According to PET-OMat-S (machine-learned potential), WIr7 intermetallic in #225 has a lowest optical phonon at the zone centre (negative if imaginary) of 88.52 cm⁻¹.
At the DFT-PBEsol level, Mg2Ba2AsSbF2 in #99 shows a lowest optical phonon at the zone centre (negative if imaginary) of 64.70 cm⁻¹.
According to PET-OMAD-S (machine-learned potential), Mg2Cd3STe4 in #8 has a lowest optical phonon at the zone centre (negative if imaginary) of 32.80 cm⁻¹.
According to DFT-PBEsol, In3La6PSe2 in #12 has a lowest optical phonon at the zone centre (negative if imaginary) of 38.74 cm⁻¹.
According to SevenNet-l3i5 (machine-learned potential), Ir3Cu2Zn3 intermetallic in #71 has a lowest optical phonon at the zone centre (negative if imaginary) of 42.73 cm⁻¹.
According to MACE-MPA-0 (machine-learned potential), V7Sn intermetallic in #139 has a lowest optical phonon at the zone centre (negative if imaginary) of 134.5 cm⁻¹.
At the DFT-r2SCAN level, AlInRh2Fe2Ti2 in #115 shows a lowest optical phonon at the zone centre (negative if imaginary) of 140.6 cm⁻¹.
At the PET-MAD-S 1.6 (machine-learned potential) level, CuTeAsSe in R3m shows a lowest optical phonon at the zone centre (negative if imaginary) of 48.95 cm⁻¹.